First-principles data

At the TASK level, an O vacancy with added 2 H near the interface of amorphous Al2O3 on ZnO(11-20) (0.5 Å into the ZnO from interface 1) (remark: one site in one model; the passivant doesn't stay bonded at the defect; a nearby site is lower; a lower state of another sort isn't counted; the same calculation in HSE06 missed its lab check) shows a transition level above valence band of ZnO (+4/+2) of 0.08 eV.